PBEsol ΔSCF on r²SCAN+rVV10 geometries run on bare β-Ga2O3(010), surface Ga atom (bonded to 3 O, and to N of the adsorbate; level with the adsorbate-free surface's top heavy atom) beside reacted SiH3(NiPr2) (split into C6H16NSi (on Ga and O) and H (on Ga)), coverage 0.73 per nm² (remark: its lab check passed, but had no case like this; the surface is metastable, as it has a lower form; other products may be lower) finished: Ga 2p3/2 relative binding energy (substrate line set to zero) = 0.57 eV